Simulation summary

Calculations on MeNH2 adsorbed on bare Ru(0001) (undissociated, 0.99 molecules/nm²) with r2SCAN+rVV10 yield a shortest adsorbate–surface N–Ru distance of 2.20 Å, a largest Δr(C–N) upon adsorption of 0.014 Å, a largest Δr(C–H) upon adsorption of -0.007 Å and a largest Δr(N–H) upon adsorption of 0.005 Å.

With rev-vdW-DF2, we obtain for SiMe2(NMe2)2 adsorbed on bare RuAl(110) (undissociated, 1.00 molecules/nm²) a shortest adsorbate–surface N–Ru distance of 2.36 Å.